Computed values

the gas-phase reaction Ge2H6 + HF → GeH2(GeH3)F + H2 by transition-state theory on r2SCAN-D4//PBE0-D3(BJ) (remark: not checked against measurements; the barrier from the reactants' complex may be much higher) => log10 of the rate per molecule in s⁻¹ under 100 Pa of the co-reactant (200 °C) -11.4, log10 of the rate per molecule in s⁻¹ under 100 Pa of the co-reactant (300 °C) -8.7, log10 of the rate per molecule in s⁻¹ under 100 Pa of the co-reactant (400 °C) -6.8
the gas-phase reaction Rh(allyl)(cod) + NH3 → Rh(NH2)(cod) + propene, cod: 1,5-cyclooctadiene by transition-state theory on PBE0-D3(BJ) (remark: not checked against measurements; the saddle lies below the separated products; the barrier from the reactants' complex may be much higher) => log10 of the rate per molecule in s⁻¹ under 100 Pa of the co-reactant (200 °C) -5.2, log10 of the rate per molecule in s⁻¹ under 100 Pa of the co-reactant (300 °C) -4.0, log10 of the rate per molecule in s⁻¹ under 100 Pa of the co-reactant (400 °C) -3.0
gas-phase reaction P(NEt2)3 + H2O → P(NEt2)2(OH) + HNEt2 by transition-state theory on ωB97M(2)//PBE0-D3(BJ) (remark: not checked against measurements; the barrier from the reactants' complex may be much higher) => log10 of the rate per molecule in s⁻¹ under 100 Pa of the co-reactant (200 °C) -13.0, log10 of the rate per molecule in s⁻¹ under 100 Pa of the co-reactant (300 °C) -10.4, log10 of the rate per molecule in s⁻¹ under 100 Pa of the co-reactant (400 °C) -8.6
the gas-phase reaction ZnEt2 + H2O → ZnEt(OH) + C2H6 by transition-state theory on ωB97M-V//PBE0-D3(BJ) (remark: not checked against measurements; the barrier from the reactants' complex may be much higher) => log10 of the rate per molecule in s⁻¹ under 100 Pa of the co-reactant (200 °C) -5.8, log10 of the rate per molecule in s⁻¹ under 100 Pa of the co-reactant (300 °C) -4.4, log10 of the rate per molecule in s⁻¹ under 100 Pa of the co-reactant (400 °C) -3.3
gas-phase reaction Ti(NMe2)4 + H2O → Ti(NMe2)3(OH) + HNMe2 by transition-state theory on r2SCAN-D4//PBE0-D3(BJ) (remark: not checked against measurements; the barrier from the reactants' complex may be much higher) => log10 of the rate per molecule in s⁻¹ under 100 Pa of the co-reactant (200 °C) 2.3, log10 of the rate per molecule in s⁻¹ under 100 Pa of the co-reactant (300 °C) 2.3, log10 of the rate per molecule in s⁻¹ under 100 Pa of the co-reactant (400 °C) 2.3
gas-phase reaction Rh(EtCp)(chd) + H2 → RhH(chd) + EtCpH, chd: 1,3-cyclohexadiene by transition-state theory on CCSD(T)//PBE0-D3(BJ) (remark: not checked against measurements; the saddle lies below the separated products; oxidative addition wasn't searched) => log10 of the rate per molecule in s⁻¹ under 100 Pa of the co-reactant (200 °C) -17.4, log10 of the rate per molecule in s⁻¹ under 100 Pa of the co-reactant (300 °C) -13.5, log10 of the rate per molecule in s⁻¹ under 100 Pa of the co-reactant (400 °C) -10.9
gas-phase reaction Sc(OEt)3 + H2O → Sc(OH)(OEt)2 + EtOH by transition-state theory on CCSD(T)//PBE0-D3(BJ) (remark: not checked against measurements; the saddle lies below the separated products; the reactants first form a complex; the barrier from the reactants' complex may be much higher) => log10 of the rate per molecule in s⁻¹ under 100 Pa of the co-reactant (400 °C) 6.8
gas-phase reaction MoOBr4 + NH3 → MoOBr3(NH2) + HBr by transition-state theory on PBE0-D3(BJ)//ωB97M-V (remark: not checked against measurements; the saddle lies below the separated products; the barrier from the reactants' complex may be much higher) => log10 of the rate per molecule in s⁻¹ under 100 Pa of the co-reactant (200 °C) -1.2, log10 of the rate per molecule in s⁻¹ under 100 Pa of the co-reactant (300 °C) -0.6, log10 of the rate per molecule in s⁻¹ under 100 Pa of the co-reactant (400 °C) -0.2
gas-phase reaction Hf(MeCp)2Me(OMe) + HF → Hf(MeCp)2F(OMe) + CH4 by transition-state theory on PBE0-D3(BJ) (remark: not checked against measurements; the barrier from the reactants' complex may be much higher) => log10 of the rate per molecule in s⁻¹ under 100 Pa of the co-reactant (200 °C) 1.3, log10 of the rate per molecule in s⁻¹ under 100 Pa of the co-reactant (300 °C) 1.5, log10 of the rate per molecule in s⁻¹ under 100 Pa of the co-reactant (400 °C) 1.6
gas-phase reaction ZrBr4 + H2O → ZrBr3(OH) + HBr by transition-state theory on r2SCAN-D4//PBE0-D3(BJ) (remark: not checked against measurements; the saddle lies below the separated products; the barrier from the reactants' complex may be much higher) => log10 of the rate per molecule in s⁻¹ under 100 Pa of the co-reactant (200 °C) 1.7, log10 of the rate per molecule in s⁻¹ under 100 Pa of the co-reactant (300 °C) 2.1, log10 of the rate per molecule in s⁻¹ under 100 Pa of the co-reactant (400 °C) 2.3
gas-phase reaction Ge(Me-amd)2 + H2O → Ge(OH)(Me-amd) + HMe-amd, Me-amd: N,N'-dimethylacetamidinato by transition-state theory on ωB97M(2)//PBE0-D3(BJ) (remark: not checked against measurements; the barrier from the reactants' complex may be much higher) => log10 of the rate per molecule in s⁻¹ under 100 Pa of the co-reactant (200 °C) -3.5, log10 of the rate per molecule in s⁻¹ under 100 Pa of the co-reactant (300 °C) -2.5, log10 of the rate per molecule in s⁻¹ under 100 Pa of the co-reactant (400 °C) -1.7
gas-phase reaction SiMe3(NHSiMe3) + NH3 → SiMe3(NH2) + SiMe3(NH2) by transition-state theory on PBE0-D3(BJ) (remark: not checked against measurements; the barrier from the reactants' complex may be much higher) => log10 of the rate per molecule in s⁻¹ under 100 Pa of the co-reactant (200 °C) -15.5, log10 of the rate per molecule in s⁻¹ under 100 Pa of the co-reactant (300 °C) -12.5, log10 of the rate per molecule in s⁻¹ under 100 Pa of the co-reactant (400 °C) -10.3
gas-phase reaction WCl6 + HF → WFCl5 + HCl by transition-state theory on ωB97M(2)//PBE0-D3(BJ) (remark: not checked against measurements; the barrier from the reactants' complex may be much higher) => log10 of the rate per molecule in s⁻¹ under 100 Pa of the co-reactant (200 °C) -6.0, log10 of the rate per molecule in s⁻¹ under 100 Pa of the co-reactant (300 °C) -4.3, log10 of the rate per molecule in s⁻¹ under 100 Pa of the co-reactant (400 °C) -3.1
gas-phase reaction TaEt5 + H2S → TaEt4(SH) + C2H6 by transition-state theory on ωB97M-V//PBE0-D3(BJ) (remark: not checked against measurements; the barrier from the reactants' complex may be much higher) => log10 of the rate per molecule in s⁻¹ under 100 Pa of the co-reactant (200 °C) -1.9, log10 of the rate per molecule in s⁻¹ under 100 Pa of the co-reactant (300 °C) -1.3, log10 of the rate per molecule in s⁻¹ under 100 Pa of the co-reactant (400 °C) -0.9
gas-phase reaction In(NEtMe)3 + NH3 → In(NH2)(NEtMe)2 + HNEtMe by transition-state theory on r2SCAN-D4//PBE0-D3(BJ) (remark: not checked against measurements; the saddle lies below the separated products; the reactants first form a complex; the barrier from the reactants' complex may be much higher) => log10 of the rate per molecule in s⁻¹ under 100 Pa of the co-reactant (200 °C) 6.2, log10 of the rate per molecule in s⁻¹ under 100 Pa of the co-reactant (300 °C) 5.5, log10 of the rate per molecule in s⁻¹ under 100 Pa of the co-reactant (400 °C) 5.0
the gas-phase reaction SnCl4 + HF → SnFCl3 + HCl by transition-state theory on CCSD(T)//PBE0-D3(BJ) (remark: not checked against measurements; the barrier from the reactants' complex may be much higher) => log10 of the rate per molecule in s⁻¹ under 100 Pa of the co-reactant (200 °C) -4.6, log10 of the rate per molecule in s⁻¹ under 100 Pa of the co-reactant (300 °C) -3.2, log10 of the rate per molecule in s⁻¹ under 100 Pa of the co-reactant (400 °C) -2.2
gas-phase reaction SbBr3 + NH3 → SbBr2(NH2) + HBr by transition-state theory on r2SCAN-D4//ωB97M-V (remark: not checked against measurements; the saddle lies below the separated products; the barrier from the reactants' complex may be much higher) => log10 of the rate per molecule in s⁻¹ under 100 Pa of the co-reactant (200 °C) -2.3, log10 of the rate per molecule in s⁻¹ under 100 Pa of the co-reactant (300 °C) -1.4, log10 of the rate per molecule in s⁻¹ under 100 Pa of the co-reactant (400 °C) -0.7
gas-phase reaction Si(NEt2)4 + HF → SiF(NEt2)3 + HNEt2 by transition-state theory on PBE0-D3(BJ) (remark: not checked against measurements; the barrier from the reactants' complex may be much higher) => log10 of the rate per molecule in s⁻¹ under 100 Pa of the co-reactant (200 °C) -2.7, log10 of the rate per molecule in s⁻¹ under 100 Pa of the co-reactant (300 °C) -1.8, log10 of the rate per molecule in s⁻¹ under 100 Pa of the co-reactant (400 °C) -1.2
gas-phase reaction Si(nPr)Cl3 + HF → SiFCl3 + C3H8 by transition-state theory on r2SCAN-D4//PBE0-D3(BJ) (remark: not checked against measurements; the barrier from the reactants' complex may be much higher) => log10 of the rate per molecule in s⁻¹ under 100 Pa of the co-reactant (200 °C) -14.5, log10 of the rate per molecule in s⁻¹ under 100 Pa of the co-reactant (300 °C) -11.5, log10 of the rate per molecule in s⁻¹ under 100 Pa of the co-reactant (400 °C) -9.4
gas-phase reaction TiF4 + NH3 → TiF3(NH2) + HF by transition-state theory on PBE0-D3(BJ) (remark: not checked against measurements; the saddle lies below the separated products; the barrier from the reactants' complex may be much higher) => log10 of the rate per molecule in s⁻¹ under 100 Pa of the co-reactant (200 °C) -4.7, log10 of the rate per molecule in s⁻¹ under 100 Pa of the co-reactant (300 °C) -3.3, log10 of the rate per molecule in s⁻¹ under 100 Pa of the co-reactant (400 °C) -2.3
the gas-phase reaction Mo(EtCp)(CO)2(NO) + H2 → MoH(CO)2(NO) + EtCpH by transition-state theory on CCSD(T)//PBE0-D3(BJ) (remark: not checked against measurements; the saddle lies below the separated products; oxidative addition wasn't searched) => log10 of the rate per molecule in s⁻¹ under 100 Pa of the co-reactant (200 °C) -24.7, log10 of the rate per molecule in s⁻¹ under 100 Pa of the co-reactant (300 °C) -19.0, log10 of the rate per molecule in s⁻¹ under 100 Pa of the co-reactant (400 °C) -15.6
gas-phase reaction MgMe2 + H2O → MgMe(OH) + CH4 by transition-state theory on PBE0-D3(BJ) (remark: not checked against measurements; the reactants first form a complex; the barrier from the reactants' complex may be much higher; at the collision or kT/h limit) => log10 of the rate per molecule in s⁻¹ under 100 Pa of the co-reactant (200 °C) 7.0, log10 of the rate per molecule in s⁻¹ under 100 Pa of the co-reactant (300 °C) 7.0
the gas-phase reaction TiCp2Me2 + HF → TiCp2MeF + CH4 by transition-state theory on r2SCAN-D4//PBE0-D3(BJ) (remark: not checked against measurements; the barrier from the reactants' complex may be much higher) => log10 of the rate per molecule in s⁻¹ under 100 Pa of the co-reactant (200 °C) 1.0, log10 of the rate per molecule in s⁻¹ under 100 Pa of the co-reactant (300 °C) 1.3, log10 of the rate per molecule in s⁻¹ under 100 Pa of the co-reactant (400 °C) 1.5
gas-phase reaction MoO2(tBu-amd)2 + NH3 → MoO2(NH2)(tBu-amd) + HtBu-amd, tBu-amd: N,N'-di-tert-butylacetamidinato by transition-state theory on r2SCAN-D4//PBE0-D3(BJ) (remark: not checked against measurements; the barrier from the reactants' complex may be much higher) => log10 of the rate per molecule in s⁻¹ under 100 Pa of the co-reactant (200 °C) -5.6, log10 of the rate per molecule in s⁻¹ under 100 Pa of the co-reactant (300 °C) -4.3, log10 of the rate per molecule in s⁻¹ under 100 Pa of the co-reactant (400 °C) -3.4
gas-phase reaction SnMe(NMe2)3 + H2O → SnMe(NMe2)2(OH) + HNMe2 by transition-state theory on CCSD(T)//PBE0-D3(BJ) (remark: not checked against measurements; the barrier from the reactants' complex may be much higher) => log10 of the rate per molecule in s⁻¹ under 100 Pa of the co-reactant (200 °C) 1.3, log10 of the rate per molecule in s⁻¹ under 100 Pa of the co-reactant (300 °C) 1.5, log10 of the rate per molecule in s⁻¹ under 100 Pa of the co-reactant (400 °C) 1.6
gas-phase reaction Zr(MeCp)2Me(OMe) + H2O → Zr(MeCp)2(OH)(OMe) + CH4 by transition-state theory on ωB97M-V//PBE0-D3(BJ) (remark: not checked against measurements; the barrier from the reactants' complex may be much higher) => log10 of the rate per molecule in s⁻¹ under 100 Pa of the co-reactant (200 °C) -3.5, log10 of the rate per molecule in s⁻¹ under 100 Pa of the co-reactant (300 °C) -2.5, log10 of the rate per molecule in s⁻¹ under 100 Pa of the co-reactant (400 °C) -1.8
the gas-phase reaction GeH4 + HF → GeH3F + H2 by transition-state theory on ωB97M-V//PBE0-D3(BJ) (remark: not checked against measurements; a structure keeps a stray imaginary mode; the barrier from the reactants' complex may be much higher) => log10 of the rate per molecule in s⁻¹ under 100 Pa of the co-reactant (200 °C) -13.5, log10 of the rate per molecule in s⁻¹ under 100 Pa of the co-reactant (300 °C) -10.3, log10 of the rate per molecule in s⁻¹ under 100 Pa of the co-reactant (400 °C) -8.1
the gas-phase reaction Sc(MeCp)3 + NH3 → Sc(MeCp)2(NH2) + MeCpH by transition-state theory on ωB97M-V//PBE0-D3(BJ) (remark: not checked against measurements; the barrier from the reactants' complex may be much higher) => log10 of the rate per molecule in s⁻¹ under 100 Pa of the co-reactant (200 °C) -0.5, log10 of the rate per molecule in s⁻¹ under 100 Pa of the co-reactant (300 °C) 0.0, log10 of the rate per molecule in s⁻¹ under 100 Pa of the co-reactant (400 °C) 0.4
the gas-phase reaction Ti(OMe)4 + H2O → Ti(OH)(OMe)3 + MeOH by transition-state theory on CCSD(T)//PBE0-D3(BJ) (remark: not checked against measurements; the saddle lies below the separated products; the barrier from the reactants' complex may be much higher) => log10 of the rate per molecule in s⁻¹ under 100 Pa of the co-reactant (200 °C) 0.6, log10 of the rate per molecule in s⁻¹ under 100 Pa of the co-reactant (300 °C) 0.9, log10 of the rate per molecule in s⁻¹ under 100 Pa of the co-reactant (400 °C) 1.2
the gas-phase reaction Ge(NMe2)4 + NH3 → Ge(NH2)(NMe2)3 + HNMe2 by transition-state theory on CCSD(T)//PBE0-D3(BJ) (remark: not checked against measurements; the barrier from the reactants' complex may be much higher) => log10 of the rate per molecule in s⁻¹ under 100 Pa of the co-reactant (200 °C) -12.0, log10 of the rate per molecule in s⁻¹ under 100 Pa of the co-reactant (300 °C) -9.4, log10 of the rate per molecule in s⁻¹ under 100 Pa of the co-reactant (400 °C) -7.6
the gas-phase reaction Bi(NEtMe)3 + H2O → Bi(NEtMe)2(OH) + HNEtMe by transition-state theory on ωB97M(2)//PBE0-D3(BJ) (remark: not checked against measurements; the barrier from the reactants' complex may be much higher) => log10 of the rate per molecule in s⁻¹ under 100 Pa of the co-reactant (200 °C) 1.5, log10 of the rate per molecule in s⁻¹ under 100 Pa of the co-reactant (300 °C) 1.6, log10 of the rate per molecule in s⁻¹ under 100 Pa of the co-reactant (400 °C) 1.7
gas-phase reaction VCp2 + H2O → VCp(OH) + CpH by transition-state theory on r2SCAN-D4//PBE0-D3(BJ) (remark: not checked against measurements; the saddle lies below the separated products; the barrier from the reactants' complex may be much higher) => log10 of the rate per molecule in s⁻¹ under 100 Pa of the co-reactant (200 °C) -6.0, log10 of the rate per molecule in s⁻¹ under 100 Pa of the co-reactant (300 °C) -4.3, log10 of the rate per molecule in s⁻¹ under 100 Pa of the co-reactant (400 °C) -3.0